Task: estimate the PBEsol+DMFT result for FePTe (P2₁/c, No. 14).
Answer: long-time d-shell moment in the paramagnet (maximum over sites) 0.000 μB and largest equal-time local magnetic moment of any d shell 1.574 μB

Q: What does r2SCAN+rVV10 give for ZnSn2 (Fm-3m) (remark: doubtful: the k-mesh, or the interpolation on it, may be too coarse)?
A: The mean density of states in a window of roughly ±0.2 eV centred on E_F is 0.152 states/eV per atom and the average electron speed at the Fermi level is 7.066 10⁵ m/s.